DFT results

F6MnNaRb2 (I4/mmm, No. 139), start: r²SCAN by spin-polarised G0W0@r2SCAN → energy separation from the CBM up to the lowest empty d state in one-shot GW on r2SCAN 0.00 eV